Computed values

Q: What does r2SCAN+rVV10 + harmonic transition-state theory on rescaled r2SCAN geometries and vibrations give for I migration by the interstitial mechanism in CoSi (space group P213) (at rest I takes a site of Si and pushes that atom out, under 1 bar of I2, as if the solution stayed dilute and no compound formed) (remark: not checked against measurements; the small cell strains the interstitial, raising its energy; the small cell strains the saddle, raising its energy; one saddle of the network is mostly a move of host atoms, with an assumed prefactor)?
A: The log10 permeability in atoms/(m·s) at 100 °C is -185.1, the log10 permeability in atoms/(m·s) at 400 °C is -95.5 and the log10 permeability in atoms/(m·s) at 800 °C is -53.8.

Task: estimate the RPBE + harmonic transition-state theory on rescaled r2SCAN geometries and vibrations result for S migration by the interstitial mechanism in Pt (space group Fm-3m) (under 1 bar each of H2S and H2, as if the solution stayed dilute and no compound formed) (remark: not checked against measurements; run without spin, though r2SCAN would give the crystal moments; the small cell strains the interstitial, raising its energy; the small cell strains the saddle, raising its energy).
Answer: log10 permeability in atoms/(m·s) at 100 °C -28.3, log10 permeability in atoms/(m·s) at 400 °C -6.9 and log10 permeability in atoms/(m·s) at 800 °C 3.1

Task: estimate the PBEsol + harmonic transition-state theory on rescaled r2SCAN geometries and vibrations result for P diffusing interstitially in ZrSi₂ (zirconium disilicide) (space group Cmcm) (at rest P takes a site of Si and pushes that atom out, in the fastest direction, along [100], under 1 bar of P2, as if the solution stayed dilute and no compound formed) (remark: not checked against measurements; one saddle of the network is mostly a move of host atoms, with an assumed prefactor; a lower path may have been missed).
Answer: log10 permeability in atoms/(m·s) at 100 °C -19.9, log10 permeability in atoms/(m·s) at 400 °C -3.2 and log10 permeability in atoms/(m·s) at 800 °C 4.6

Q: What does PBEsol + harmonic transition-state theory on rescaled r2SCAN geometries and vibrations give for Cl diffusing interstitially in Mo₃Si (trimolybdenum silicide) (space group Pm-3n) (under 1 bar each of HCl and H2, as if the solution stayed dilute and no compound formed) (remark: not checked against measurements; one hop wasn't confirmed by a DFT saddle, so a barrier may be higher)?
A: The log10 permeability in atoms/(m·s) at 100 °C is -95.2, the log10 permeability in atoms/(m·s) at 400 °C is -45.4 and the log10 permeability in atoms/(m·s) at 800 °C is -22.2.